Task: estimate the r²SCAN result for a P interstitial (Pᵢ) in orthorhombic ZnHf₃N in Cmcm, No. 63.
Answer: net spin moment change of the simulation cell after inserting one phosphorus atom 0.00 μB

Q: What does r2SCAN+rVV10 give for trigonal HfMnBr₆ in P3̄1c, No. 163?
A: The bulk modulus K is 16 GPa.

Task: estimate the r²SCAN result for trigonal Rh₁₂Dy₂As₇ in P3̄, No. 147.
Answer: mass per unit volume 10.50 g/cm3, decomposition energy ΔEd (compound minus competing phases) 9 meV atom⁻¹ and N(EF) 0.66 per eV per atom

Task: estimate the r²SCAN result for Ba3In4O9 in R32.
Answer: enthalpy of formation -2.2 eV atom⁻¹

Task: estimate the r²SCAN result for monoclinic FeTb₂Si₂ in C2/m, No. 12.
Answer: mean formation energy of a set of vacancies 2.04 eV

Q: What does r2SCANh give for Sr15BeIn16O40 in P1?
A: The V/N is 15 Å^3/atom.

Q: What does r2SCAN+rVV10 give for a neutral S vacancy in MgSc2S4 in Fd-3m (S-rich)?
A: The E_form is 4.7 eV.

Q: What does r²SCAN give for triclinic Al₂₄NiB₇N₃₂ in P1, No. 1 (remark: the magnetic order is undecided)?
A: The total magnetic moment per atom is 0.0 μB/atom.